## orthorhombic Hf2NiP [#38]
PBEsol results
electrical resistivity of a square nanowire 8 nm wide at room temperature: 40.5 μΩ-cm

## orthorhombic KNb2S4 [#25]
r²SCAN results
remark: the magnetic order is undecided
net magnetization: 0.0 μ_B/atom